Computed values

Compound, Case, Theory, Remark, Lower limit of log10 of the uptake-rate ratio W(110)/SiO2 at 150 °C, Lower limit of log10 of the uptake-rate ratio W(110)/SiO2 at 250 °C, Upper limit of the log10 uptake-rate ratio W(110)/SiO2 at 150 °C, Upper limit of the log10 uptake-rate ratio W(110)/SiO2 at 250 °C
clean (110) surface of tungsten in comparison with amorphous SiO2 bearing 4.1 OH per square nanometer, "initial uptake of tetrakis(dimethylamido)zirconium after the inhibitor acetic acid (100 Pa; a full layer wherever it stays), precursor at 10 Pa", transition-state theory on r2SCAN+rVV10 (no better than guessing on published processes), "this method missed its lab check on sticking probabilities; first steps on ideal surfaces, not a film's selectivity; one patch of a glass that a learned potential made; the limits are for a further step that takes 1 s or no time; the slab has a lower form; this approach missed its lab check on selectivity; uptake on SiO2 is rough; uptake on W(110) is rough", -32.3, -26.5, -23.6, -19.5